Computed values

## the gas-phase dissociative electron attachment e⁻ + CF3Br → CF2Br + F⁻
r2SCAN-D4//ωB97X-D3(BJ) results
remark: not checked against measurements
thermochemical onset at 0 K: 1.77 eV

## yttrium and fluorine co-doped monoclinic HfO₂ (P21/c) with cation-site and anion-site dopant fractions of 3.12% and 1.56% respectively, zero stress, one Hf₃₁YO₆₃F special quasirandom structure (SQS)
r2SCAN+rVV10 results
remark: not checked against measurements
shortest pseudocubic lattice parameter: 5.104 Å
intermediate pseudocubic lattice parameter: 5.189 Å
max(apc, bpc, cpc): 5.273 Å

## gas-phase reaction BiH2(SMe) → BiH + MeSH
ωB97M(2)//PBE0-D3(BJ) results
remark: not checked against measurements; the products need a change of spin
enthalpy of activation, ΔH‡, at T = 298 K for one step: 119.2 kJ/mol

## pristine rutile SnO₂(110), etch step CHF3(g) → CF2 (near the surface, with no covalent bond to it) + F (on 1 Sn) + H (on 1 O) (CHF3 breaking its C-F bond), 1.29 nm² supercell
r2SCAN+rVV10 results
remark: not checked against measurements; sensitive to the slab's thickness; the product is barely a minimum
reverse activation energy: 0.02 eV

## glassy In₂O₃, In atom (neighbours O at 2.04, 2.14, 2.15 and 2.16 Å; nearest metal In at 3.21 Å; 2.18 Å from the defect) at an O vacancy (charge +1; the missing O was bonded to 4 In; nearest metals In at 2.0 Å, In at 2.2 Å, In at 2.3 Å, In at 2.7 Å and In at 3.4 Å)
HSE06 on r2SCAN geometries results
remark: not checked against measurements; a learned potential made the glass; it may ionize in a larger cell; this method's Ga and In couplings were 30 to 70% too small in two measured radicals; the isotropic part lacks core polarization; this form is never the stable one in HSE06
¹¹⁵In isotropic hyperfine coupling constant: 914 MHz
principal hyperfine parameter Aii of ¹¹⁵In (smallest in magnitude): 878 MHz
principal value of A(¹¹⁵In) with the second-largest magnitude: 882 MHz
¹¹⁵In hyperfine interaction along the principal axis of strongest coupling: 983 MHz

## hexafluorobutadiene adsorbed on amorphous Al2O3 with 7.2 F per nm², intact molecule, surface coverage 0.90 nm^-2
r2SCAN+rVV10 results
remark: not checked against measurements; one small patch, and a learned potential made the glass; the surface is metastable, as it has a lower form
adsorption energy, negative when adsorption is favourable: -0.96 eV

## gas-phase reaction [Cu(iPr-amd)]2 → 2 Cu(iPr-amd), iPr-amd: N,N'-diisopropylacetamidinato
a collision-limit estimate on ωB97M-V//PBE0-D3(BJ) results
remark: not checked against measurements; the functionals disagree widely
log10 of the upper-bound first-order rate constant (s⁻¹) in the high-pressure limit at 200 °C: -21.2
log10 of the upper-bound first-order rate constant (s⁻¹) in the high-pressure limit at 300 °C: -13.6
log10 of the upper-bound first-order rate constant (s⁻¹) in the high-pressure limit at 400 °C: -8.3

## hydroxylated α-cristobalite SiO₂(101) (single silanols, 4.9 OH/nm²), C atom (in C12H14Hf; bonded to H, 2 C and Hf; one of 8 alike) of the adsorbed product of the step O-Hf(MeCp)2(OMe)* + H → O-Hf(MeCp)2* + MeOH (earlier: Hf(MeCp)2Me(OMe) binds at O-H and loses Me as CH4), surface coverage 0.61 nm⁻²
HSE06 ΔSCF on r2SCAN+rVV10 geometries results
remark: not checked against measurements; the product may have lower forms
core-level C 1s binding-energy shift (relative to C bonded to H, 2 C and Hf in gaseous Hf(MeCp)2Me(OMe), 1.42, 1.42 and 2.50 Å from its heavy neighbours): -0.13 eV

## SiI₂OCH₃* → CH₃O* + SiI₂* on Si-terminated NbSi₂(10-12)
rev-vdW-DF2 results
remark: this method missed its lab check
activation energy from the adsorbed reactant: 0.30 eV

## amorphous InGaZnO₄ with 6.9 OH groups/nm², surface O atom (bonded to H and Ga, and to Mg of the adsorbate; accepting an H bond from O; 0.8 Å below the adsorbate-free surface's top heavy atom) beside the adsorbed product of the step O-Mg(C5H5)* + H2O → O-Mg(OH)* + CpH (earlier: MgCp2 binds at O-H and loses Cp as CpH), surface coverage 0.86 nm⁻²
r2SCAN on r2SCAN+rVV10 geometries results
remark: one small patch, and a learned potential made the glass; the surface is metastable, as it has a lower form; the product may have lower forms
Q_Bader of O (ground state): -1.32 e
O Bader charge (core-hole state, incl. hole charge): -0.86 e

## monoclinic ZrO2 [P21/c], C on O's site next to a vacancy of O, charge -1, spin 1/2, on the O site with 4 Zr at a mean 2.21 Å and the O site with 3 Zr at a mean 2.09 Å, about C1 symmetry, nucleus: O with 3 Zr at 2.04 to 2.16 Å, 3.79 Å from the atom with the most spin
r2SCAN on HSE06 geometries results
remark: in a test radical the isotropic part was over 25% off the all-electron value
isotropic part of the ¹⁷O hyperfine tensor: -6.72 MHz
anisotropic ¹⁷O hyperfine coupling constant b (A∥ = a + 2b): -1.87 MHz

## one molecule of O₂ on a suspended monolayer h-BN membrane lacking one nitrogen atom and the three atoms bonded to it (all 6 pore-rim atoms replaced by oxygen), saddle-point configuration for penetration
r2SCAN+rVV10 results
remark: within the noise
ν_imag along the path (sheet atoms frozen): 86 cm-1

## gaseous SiF(NCO), name: fluoro(isocyanato)silicon
binary-encounter-Bethe (BEB) theory on Hartree-Fock orbitals with an ωB97M-V threshold results
remark: not checked against measurements
100 eV total electron ionisation (EI) cross-section: 7.49 Å²
200 eV total electron ionisation (EI) cross-section: 6.36 Å²
500 eV total electron ionisation (EI) cross-section: 3.95 Å²
1000 eV total electron ionisation (EI) cross-section: 2.45 Å²

## GaN (10-10) surface, otherwise clean, reaction Al(CH3)3(g) + NH2* → NH(Al(CH3)2)* + CH4(g) (exchange with a surface group; the two bonds swap partners) at a surface Ga atom, N-H at a neighbouring site, 1.32 nm² periodic surface cell
ωB97M-V//r2SCAN+rVV10 results
remark: not checked against measurements
Ea (relative to the adsorbed state): 1.94 eV
ETS − E(separated reactants): -0.36 eV
ΔE‡_rev (adsorbed products): 1.63 eV

## an isolated pair of neutral Cl and Sn atoms, lowest electronic state found, relative to the separate atoms
scalar-relativistic Hartree-Fock results
remark: not checked against measurements
two-body interaction energy at 0.6 Å separation: 920.3 eV
two-body interaction energy at 0.7 Å separation: 548.5 eV
two-body interaction energy at 0.8 Å separation: 332.9 eV
two-body interaction energy at 0.9 Å separation: 211.2 eV
two-body interaction energy at 1 Å separation: 139.5 eV
two-body interaction energy at 1.1 Å separation: 94.44 eV

## [Pd(C₂H₈N₂)(H₂O)₂]²⁺ dissolved in water, square planar, singlet, ligand bound by 2 amine N; ligand, in any protonation state: ethylenediamine
ωB97M-V/SMD//B3LYP-D4 with no outer waters results
E_HOMO: -10.360 eV
energy of the lowest unoccupied molecular orbital (which may be diffuse): -0.247 eV
gas-to-solution transfer energy (continuum solvent model): -875.3 kJ/mol
μ (center-of-mass origin): 2.96 D

## bare W(110) slab, reacted MoO2Cl2 (split into ClMoO2 (on W) and Cl (on W)), surface coverage 0.88 nm⁻²
r2SCAN on r2SCAN+rVV10 geometries results
remark: other products may be lower
Φ_(surface+adsorbate): 4.81 eV

## the reaction N2H4* → NH2NH* + H* on Rh(211) precovered with 9.4 NH per nm², 1.07 nm² cell
harmonic transition-state theory on optB88-vdW//rev-vdW-DF2 results
remark: the same calculation in rev-vdW-DF2 missed its lab check on clean surfaces' barriers; the surface itself rearranges
log10 of the forward rate coefficient in s⁻¹ at 200 °C: 2.9
log10 of the forward rate coefficient in s⁻¹ at 300 °C: 4.5
log10 of the forward rate coefficient in s⁻¹ at 400 °C: 5.6
log10(k_rev/s⁻¹) at 300 °C, per site at unit coverages: 3.0
log10 of the reactive sticking probability at 300 °C, assuming no blocking by the layer: -5.7

## silicon (100) surface in the 2×1 reconstruction with one chlorine atom bonded to each dimer atom, I atom (in HfI3; bonded to Hf; one of 3 alike) of reacted HfI4 (split into ClHfI3 (with Cl from the slab, with no bond to the surface) and I (on Si)), surface coverage 0.85 nm⁻²
HSE06 ΔSCF on r2SCAN+rVV10 geometries results
remark: its lab check passed, but had no case like this; other products may be lower
I 3d5/2 core-level binding energy (CLBE, from the surface's pre-adsorption vacuum level, aligned to one measured peak): 625.44 eV

## reaction Ru(C6H6)(tmm)(g) + 2 CH3OH(g) → Ru(s) + 5 C2H4(g) + 2 CO(g), tmm: trimethylenemethane
optB88-vdW//rev-vdW-DF2 results
remark: this method missed its lab check, putting depositions too far uphill
electronic energy change of the reaction, ΔE: 2.33 eV
ΔG at 200 °C with each gas at 1 bar: -1.24 eV
ΔG at 300 °C with each gas at 1 bar: -1.90 eV
ΔG at 400 °C with each gas at 1 bar: -2.56 eV

## ferroelectric lithium metatantalate, Mg_Li
DFT-r2SCAN results
Bader charge on Mg for defect charge state q = +1: 1.76 e

## Te-doped 3C-SiC (F-43m) with 6.25% of the C sites substituted (3.0×10²¹ cm⁻³), periodically doped with neutral impurities, r2SCAN cell parameters from before doping, excluding SOC
HSE06 on r2SCAN geometries results
remark: not checked against measurements; the mass is rough, as the band is strongly mixed
v_doped/v_undoped (band velocity at the Fermi surface, supercell folding corrected): 1.06

## gas-phase dissociative electron attachment e⁻ + Mo(vinyl)F5 → Mo(vinyl)F4 + F⁻
B2GP-PLYP-D3(BJ)//ωB97X-D3(BJ) results
remark: not checked against measurements
thermochemical onset at 0 K: -0.26 eV

## hydrogen-free a-SiOC containing 9 at.% carbon (Si₄₂C₁₀O₆₄ cell), reaction Si-O + NH3 → Si-NH2 + H-O of one molecule with one Si-O bond, single typical site: bond length 1.66 Å, Si under attack with 3 O and 1 C neighbors, departing O with 2 Si neighbors and a bond angle of 129°
transition-state theory on r2SCAN+rVV10 results
remark: not checked against measurements; the glass is a bond-switching model; other bonds change too; includes the molecule's move from another atom, where it may react more easily; no tunnelling or back reaction
log10 of the attempt frequency in s⁻¹ at 25 °C, including the zero-point energy factor: 13.1
log10 of the rate constant in s⁻¹ from the pre-reaction complex at 400 °C: -2.9
log10 of the attempt frequency in s⁻¹ at 400 °C, including the zero-point energy factor: 12.4
log10 of the rate constant in s⁻¹ from the pre-reaction complex at 900 °C: 3.4
log10 of the attempt frequency in s⁻¹ at 900 °C, including the zero-point energy factor: 12.2

## Pca21 Hf₀.₅Zr₀.₅O₂(001) capacitor with LaO-terminated LaNiO₃(001) electrodes under short-circuit boundary conditions, 8 cation planes thick, ordered alloy, cubic perovskite LaNiO3 strained to fit the film, abrupt single-domain model, polarization counted from cubic fluorite, at the interface that the polarization points toward
r2SCAN+rVV10 results
remark: not checked against measurements; the electrode is strained by up to 6.2%; an electrode reconstructed
O(film)–La(electrode) contacts per unit interface area: 15.1 per nm²
length of the shortest contact between oxygen in the film and lanthanum in the electrode: 2.46 Å
average contact length d_avg from oxygen in the film to lanthanum in the electrode: 2.49 Å
Zr(film)–La(electrode) contacts per unit interface area: 15.1 per nm²
length of the shortest contact between zirconium in the film and lanthanum in the electrode: 3.60 Å
average contact length d_avg from zirconium in the film to lanthanum in the electrode: 3.67 Å

## van der Waals stack of two oppositely oriented PtSe₂ monolayers in the AbC AcB arrangement, at 8 GPa vertical pressure, sites listed from the bottom up, capitals for anions
HSE06 on r2SCAN+rVV10 geometries results
remark: not checked against measurements
computed bandgap energy: 0.77 eV

## rutile TiO2, (110) film strained 50% of the way to the lattice of RhO2, space group Ima2
r2SCAN+rVV10 results
remark: not checked against measurements
normalized projection of the VBM onto O atoms: 0.99
Ti character of the CBM: 0.97

## Mo(CH2CHCH2)Cp(CO)2 adsorbed on Mo(110) precovered with 1.7 CH2CHCH2 per nm², 1.75 nm² cell
RPBE//rev-vdW-DF2 results
remark: the same calculation in rev-vdW-DF2 missed its lab check on clean surfaces; an adsorbed state may be short-lived; it may split as it lands
change in adsorption energy relative to the clean surface (positive = weaker binding): 0.60 eV

## rutile titania, Cu_Ti, charge -1, spin 1, about D2h symmetry, nucleus: O with 2 Ti at 1.90 to 1.92 Å and 1 Cu at 1.99 Å, 1.99 Å from the atom with the most spin, mean of 4 alike
DFT-HSE06 results
atomic p spin population ρp (PAW sphere): 0.131 electrons

## Si0.5Ge0.5(100)-(2×1), with one F on each dimer atom, etch step F2(g) → F (on a further Ge) + F (on its neighbour Ge and a further Ge), with the surface's Ge-Ge parted (the first reaction of F2 near the Si-Ge back bond of (*Ge)(*Si)SiF2; once the site has reacted with 1 F2), at a site where one Si atom starts bonded to F at 1.59, F at 1.59, Si at 2.34, Ge at 2.38 Å, 1.22 nm² cell
r2SCAN+rVV10 results
remark: one random arrangement of the alloy; the saddle may be that of another motion
F-F interatomic distance at the saddle point, a bond the reaction breaks: 1.42 Å
ν_imag of the transition state (lower bound): 87 cm-1

## process B(SiCl₃)Cl₂(g) + e⁻ → B(SiCl₃)Cl(g) + Cl⁺(g) + 2e⁻
CCSD(T)//ωB97X-D3(BJ) results
remark: not checked against measurements
thermochemical onset at 0 K: 17.94 eV

## step in which adsorbed CH₂CCCH₂CHC and adsorbed O react to give adsorbed CH₂CCCHCHC and adsorbed OH on Ir(211)
r2SCAN+rVV10//rev-vdW-DF2 results
remark: the same calculation in rev-vdW-DF2 missed its lab check
ETS − EIS, with the reactants adsorbed separately as the initial state: 1.23 eV